[r²SCAN+DMFT at 1000 K with no U on the anions, paramagnetic, from the conductivity under 0.5 eV] Ti3VO6 [#148], double counting: following, kelvin: 1000, wavelength: 633: effective plasma frequency ω_p from the DMFT optical spectral weight below 0.5 eV = 2.11 eV